Calculated properties

aniline adsorbed on bare α-Al2O3(0001) (coverage 0.73 per nm², intact) was studied in r2SCAN+rVV10, where its adsorption energy, defined as E(adsorbate/surface) − E(surface) − E(free adsorbate) equals -2.25 eV.